Mn impurity at the hcp Ru (11-21)[1-100] symmetric tilt GB (dopant on Ru site, 2.39 dopant atoms/nm²) was studied in r²SCAN, where its shortest Mn-Ru distance equals 2.53 Å, its Bader charge of the Mn solute equals 0.72 e, its expansion normal to the boundary, relative to the clean one equals -0.02 Å and its magnetic moment of the Mn solute equals 3.24 μB.